Calculated properties

1. monoclinic holmium(III) oxide: r²SCAN (remark: 4f moments left out) net magnetic moment μ 0.00 μ_B/atom
2. MnRhPo [F-43m]: r²SCAN net magnetic moment μ 1.40 μ_B/atom